First-principles data

| Crystal | Space group | Functional | Result |
|---|---|---|---|
| Ti₂V₂Al intermetallic | C2/m | DFT (r2SCAN) | quadrupole coupling size (V) 3.15 MHz; highest NQR line (V) 0.674 MHz; field gradient Vzz (Al) 2.09 ×10²¹ V/m²; field gradient's asymmetry (Al) 0.19; quadrupole coupling size (Al) 7.40 MHz; highest NQR line (Al) 2.20 MHz |
| BaSr₃In intermetallic | P2₁/c | DFT (r2SCAN) | quadrupole coupling size (In) 58.6 MHz; highest NQR line (In) 9.55 MHz |
| MgPt₅Sb (magnesium platinum antimonide) | P4/mmm | DFT (r2SCAN) | quadrupole coupling size (Sb) 15.1 MHz; highest NQR line (Sb) 4.53 MHz |
| CaGaB₃O₇ | Cmme | DFT (r2SCAN) | quadrupole coupling size (Ga) 38.7 MHz; highest NQR line (Ga) 20.9 MHz |
| CoGa₂TiO₆ (cobalt gallium titanium oxide) | R3 | r²SCAN+U | quadrupole coupling size (Ti) 16.5 MHz; highest NQR line (Ti) 3.54 MHz |
| BaZnInSn2 | I-4m2 | DFT (r2SCAN) | quadrupole coupling size (Zn) 2.68 MHz; highest NQR line (Zn) 0.803 MHz; field gradient Vzz (In) -7.39 ×10²¹ V/m²; field gradient's asymmetry (In) 0.00; quadrupole coupling size (In) 138 MHz; highest NQR line (In) 23.0 MHz |
| RbCaZrF₇ (rubidium calcium zirconium fluoride) | Cmcm | DFT (r2SCAN) | quadrupole coupling size (Ca) 1.54 MHz; highest NQR line (Ca) 0.308 MHz; field gradient Vzz (Zr) -2.52 ×10²¹ V/m²; field gradient's asymmetry (Zr) 0.63; quadrupole coupling size (Zr) 10.7 MHz; highest NQR line (Zr) 3.01 MHz |
| Zr₃Cu₂In₃ intermetallic | P6̄2m | DFT (r2SCAN) | quadrupole coupling size (Cu) 13.9 MHz; highest NQR line (Cu) 6.96 MHz; field gradient Vzz (In) -9.16 ×10²¹ V/m²; field gradient's asymmetry (In) 0.03; quadrupole coupling size (In) 171 MHz; highest NQR line (In) 28.5 MHz |
| BaLaPd10 | Pmmm | DFT (r2SCAN) | quadrupole coupling size (La) 50.7 MHz; highest NQR line (La) 10.9 MHz |
| CoNiZn₂ intermetallic | P4/mmm | DFT (r2SCAN) | quadrupole coupling size (Ni) 5.43 MHz; highest NQR line (Ni) 2.79 MHz; field gradient Vzz (Zn) -0.86 ×10²¹ V/m²; field gradient's asymmetry (Zn) 0.60; quadrupole coupling size (Zn) 2.52 MHz; highest NQR line (Zn) 0.714 MHz |
| ZrCrSi | I4/mmm | DFT (r2SCAN) | quadrupole coupling size (Cr) 0.509 MHz; highest NQR line (Cr) 0.271 MHz; field gradient Vzz (Si) 0.57 ×10²¹ V/m²; field gradient's asymmetry (Si) 0.00 |
| CuAlSe2 | R3m | DFT (r2SCAN) | quadrupole coupling size (Al) 8.91 MHz; highest NQR line (Al) 2.67 MHz |
| La₃CuAl₂O₉ (lanthanum copper aluminum oxide) | P3̄m1 | DFT (r2SCAN) | quadrupole coupling size (Al) 0.184 MHz; highest NQR line (Al) 0.055 MHz |
| BaTiSi₂O₇ | C2 | DFT (r2SCAN) | quadrupole coupling size (Ti) 39.8 MHz; highest NQR line (Ti) 8.48 MHz; field gradient Vzz (Si) -3.84 ×10²¹ V/m²; field gradient's asymmetry (Si) 0.54 |
| PdIn₂Ga₃ intermetallic | P6₃/mmc | DFT (r2SCAN) | quadrupole coupling size (In) 25.5 MHz; highest NQR line (In) 4.25 MHz; field gradient Vzz (Ga) 2.47 ×10²¹ V/m²; field gradient's asymmetry (Ga) 0.21; quadrupole coupling size (Ga) 10.2 MHz; highest NQR line (Ga) 5.14 MHz |
| Y₆RuGa₂ intermetallic | P6̄2m | DFT (r2SCAN) | quadrupole coupling size (Ga) 8.41 MHz; highest NQR line (Ga) 4.21 MHz |
| K₄AsBr | I4₁/amd | r²SCAN+rVV10 | quadrupole coupling size (As) 14.8 MHz; highest NQR line (As) 7.39 MHz; field gradient Vzz (Br) 0.50 ×10²¹ V/m²; field gradient's asymmetry (Br) 0.00; quadrupole coupling size (Br) 3.73 MHz; highest NQR line (Br) 1.86 MHz |
| Rb2BaThSe4 | P2/m | r²SCAN+rVV10 | quadrupole coupling size (Th) 1436 MHz; highest NQR line (Th) 382 MHz |
| HfPd₅Ge (hafnium palladium germanide) | P4/mmm | DFT (r2SCAN) | quadrupole coupling size (Ge) 6.11 MHz; highest NQR line (Ge) 1.02 MHz |
| La12Ni6Si | Im-3 | DFT (r2SCAN) | quadrupole coupling size (Ni) 26.8 MHz; highest NQR line (Ni) 13.8 MHz; field gradient Vzz (Si) 0.00 ×10²¹ V/m² |
| Ca2MnVO7 | Cm | r²SCAN+U | quadrupole coupling size (Mn) 13.6 MHz; highest NQR line (Mn) 3.65 MHz; field gradient Vzz (V) 3.73 ×10²¹ V/m²; field gradient's asymmetry (V) 0.39; quadrupole coupling size (V) 4.69 MHz; highest NQR line (V) 0.988 MHz |
| Pt7GaGe2Bi2 | I4/mmm | DFT (r2SCAN) | quadrupole coupling size (Bi) 63.6 MHz; highest NQR line (Bi) 10.6 MHz |
| La2ScHfP4 | P2/m | DFT (r2SCAN) | quadrupole coupling size (Hf) 224 MHz; highest NQR line (Hf) 44.0 MHz |
| AuGeS | Pmn2₁ | DFT (r2SCAN) | quadrupole coupling size (S) 9.79 MHz; highest NQR line (S) 5.25 MHz |
| NaPuO(AsO₄) | C2/c | r²SCAN+U | quadrupole coupling size (As) 10.4 MHz; highest NQR line (As) 5.52 MHz |
| MgZn2Ga8 | C2/m | DFT (r2SCAN) | quadrupole coupling size (Zn) 4.53 MHz; highest NQR line (Zn) 1.35 MHz |
| Zr4CoNiP2 | Pm | DFT (r2SCAN) | quadrupole coupling size (Ni) 7.16 MHz; highest NQR line (Ni) 3.81 MHz |
| Mg₂GaSbN₄ | Pmn2₁ | DFT (r2SCAN) | quadrupole coupling size (Ga) 6.02 MHz; highest NQR line (Ga) 3.07 MHz; field gradient Vzz (Sb) 2.76 ×10²¹ V/m²; field gradient's asymmetry (Sb) 0.82; quadrupole coupling size (Sb) 36.2 MHz; highest NQR line (Sb) 9.86 MHz |
| CrHfN₂ (chromium hafnium nitride) | R3̄m | DFT (r2SCAN) | quadrupole coupling size (Hf) 299 MHz; highest NQR line (Hf) 64.2 MHz; field gradient Vzz (N) -0.17 ×10²¹ V/m²; field gradient's asymmetry (N) 0.00; quadrupole coupling size (N) 0.085 MHz; highest NQR line (N) 0.064 MHz |
| Ti₃TaAl₂ intermetallic | P3̄m1 | DFT (r2SCAN) | quadrupole coupling size (Al) 2.58 MHz; highest NQR line (Al) 0.773 MHz |
| Na₂Ca₃BiO₆ (sodium calcium bismuth oxide) | C2/m | DFT (r2SCAN) | quadrupole coupling size (Bi) 68.8 MHz; highest NQR line (Bi) 11.1 MHz |
| AuInO2 | P63/mmc | DFT (r2SCAN) | quadrupole coupling size (O) 2.91 MHz; highest NQR line (O) 0.873 MHz |